Formula, Symmetry, Case, Method, Mean density of states in a window of roughly ±0.4 eV centred on E_F [states/eV per atom]
TiNbSi₄, "F222, no. 22", "Zr replacing Ti (ZrTi), Zr doping level: 16.7%", PBEsol, 0.260